C on Si's site with added H near the interface of nitrided SiO2 on the polar faces of 4H-SiC, 0.7 Å into the 4H-SiC from interface 1, the Si face, (0001), of 4H-SiC against nitrided SiO2 / r2SCAN (remark: one site in one model; not checked against measurements) / E_bind(H) w.r.t. H_i 4.9 Å into 4H-SiC, positive if bound, E_F at CBM(4H-SiC) 2.34 eV